Compound; Space group; Method; Result
triclinic La4MgMn3O12; P-1, no. 2; r2SCAN+U; "La 5d partial density of states at the Fermi level per eV per La atom 0.005; La 4f partial density of states at the Fermi level per eV per La atom 0.003; Mn 3d partial density of states at the Fermi level per eV per Mn atom 0.22; O 2p partial density of states at the Fermi level per eV per O atom 0.049"
AuSnNb2S4; P-3m1; DFT-r2SCAN; "Au 5d partial density of states at the Fermi level per eV per Au atom 0.011; Sn 5s partial density of states at the Fermi level per eV per Sn atom 0.089; Sn 5p partial density of states at the Fermi level per eV per Sn atom 0.27; Nb 4d partial density of states at the Fermi level per eV per Nb atom 0.52; S 3p partial density of states at the Fermi level per eV per S atom 0.068"
tetragonal SrCa2ZnN; P4/mmm, no. 123; r2SCAN+rVV10; "Sr 4d partial density of states at the Fermi level per eV per Sr atom 0.041; Ca 3d partial density of states at the Fermi level per eV per Ca atom 0.054; Zn 3d partial density of states at the Fermi level per eV per Zn atom 0.00; N 2p partial density of states at the Fermi level per eV per N atom 0.020"
monoclinic Sr2Ag2Ge; C2/m, no. 12; DFT-r2SCAN; "Sr 4d partial density of states at the Fermi level per eV per Sr atom 0.49; Ag 4d partial density of states at the Fermi level per eV per Ag atom 0.069; Ge 4s partial density of states at the Fermi level per eV per Ge atom 0.016; Ge 4p partial density of states at the Fermi level per eV per Ge atom 0.99"